Computed values

rSCAN predicts that the (11-20) face of trigonal MgCdZnSe3 in #156 (10.4 Å film) has an ionization potential of 6.10 eV.